DFT results

NaRhS2 (P-3m1) was studied in HSE12s, where its calculated bandgap equals 2.4 eV. Within hybrid DFT (HSE06), RuRhPt2Al4 (P4mm, #99) is found to have a calculated bandgap of 0.0 eV. A (010)-oriented film of Y6C2NTe3 (~11 Å slab cut parallel to the {11-20} planes of the hexagonal parent structure) was studied in mBEEF, where its calculated bandgap equals 0.0 eV. Within evGW0@r²SCAN, Ga2Al2TeSe5 (P1, #1) is found to have a calculated bandgap of 2.4 eV. Within hybrid DFT (HSE06), Pd2AgCuIn (R3m, #160) is found to have a calculated bandgap of 0.0 eV. Within r²SCAN+rVV10, HNiOCl (P63mc) is found to have a calculated bandgap of 2.2 eV. Within optB88-vdW, Pd3Au2In2Sn (R3m) is found to have a calculated bandgap of 0.0 eV. Within DFT (PBEsol), the (001) surface of Lu5Ir2 (C2/c, #15) (film thickness 3.5 Å) is found to have a calculated bandgap of 0.0 eV. Within HISS, the (0001) surface of hexagonal LaH3O3 (film thickness 3.8 Å) is found to have a calculated bandgap of 6.7 eV. AlIn3Ga6P10 (P1, #1) was studied in DFT (LDA), where its calculated bandgap equals 1.2 eV. The (110) surface of Pb2Sn2S3Se (P4mm) (5.9 Å film) was studied in hybrid DFT (HSE06), where its calculated bandgap equals 2.1 eV. The (100) surface of Y5TeSe5 (C2/m, #12) (film thickness 12.2 Å) was studied in hybrid DFT (HSE06), where its calculated bandgap equals 0.0 eV. Within hybrid DFT (HSE06), a (10-10) film of Ba2LaAg6 (about 7 Å thick ({11-20} on the underlying hexagonal axes), with Hg for the outermost Ag) is found to have a calculated bandgap of 0.0 eV. Within HSE03, the (110) surface of Y2HfP3 (I4/mmm, #139) (film thickness 13.6 Å) is found to have a calculated bandgap of 0.0 eV. BeCN2 (I-42d, #122) was studied in DFT (r2SCAN), where its calculated bandgap equals 4.9 eV. Within DFT (PBEsol), CrPd6Ru2 (Immm, #71) (remark: doubtful) is found to have a calculated bandgap of 0.0 eV. The (001) surface of CrAl4 (I4/m, #87) (film thickness 10.3 Å) was studied in DFT (r2SCAN), where its calculated bandgap equals 0.0 eV. RbHg (P-1, #2) was studied in HSE12s+SOC, where its calculated bandgap equals 0.0 eV. In the lab, RbHg (phase not stated) shows a band gap of 0 eV (a metal, no gap). Within hybrid DFT (HSE06), Cu4CdSn3Bi4 (P-43m, #215) is found to have a calculated bandgap of 0.0 eV. The (100) surface of Li2AcBS4 (I-42m, #121) (film thickness 9.5 Å) was studied in hybrid DFT (HSE06), where its calculated bandgap equals 2.9 eV. Within MVS, the (001) surface of SnO2 (Pnma, #62) (film thickness 11.3 Å) is found to have a calculated bandgap of 2.3 eV. As measured, bulk SnO2 (P42/mnm) has a band gap of 3.6 eV (bulk). Within TM, the (110) surface of gamma-FeSi2 (film thickness 7.6 Å) is found to have a calculated bandgap of 0.0 eV. Measurements on bulk FeSi2 (β, Cmce) find a band gap of 0.85 eV (direct, approximate). The (100) surface of BaAu2GaAl (I-4m2, #119) (film thickness 8.9 Å) was studied in hybrid DFT (HSE06), where its calculated bandgap equals 0.0 eV. The (10-10) surface of La3Pd6Zn2Al (P-3m1, #164) (film thickness 4.9 Å) was studied in hybrid DFT (HSE06), where its calculated bandgap equals 0.0 eV. Within HISS, the (110) surface of MnRuCoGa (F-43m) (4.1 Å film) is found to have a calculated bandgap of 0.0 eV. Within hybrid DFT (HSE06), the (100) surface of LaTi2Rh2 (I4/mmm) (8.5 Å film) is found to have a calculated bandgap of 0.0 eV. The (11-20) surface of Cd2Zn2Se3Te (R3m, #160) (film thickness 8.4 Å) was studied in DFT (r2SCAN), where its calculated bandgap equals 1.9 eV. Within DFT (PBEsol), the (11-20) surface of ordered Mg0.5Hg0.5S (R-3m, #166) (film thickness 7.9 Å) is found to have a calculated bandgap of 1.9 eV. Within OFR2, Cr3N2 (R-3c, #167) is found to have a calculated bandgap of 0.0 eV. Within hybrid DFT (HSE06), the (100) surface of AuTlS2 (P4/mbm, #127) (film thickness 14.8 Å) is found to have a calculated bandgap of 0.9 eV. Within hybrid DFT (HSE06), the (001) surface of Sc6Rh5Ge (Immm, #71) (film thickness 20.5 Å) is found to have a calculated bandgap of 0.0 eV. Within HISS, Cd3Zn2S3Se2 (Imm2, #44) is found to have a calculated bandgap of 2.4 eV.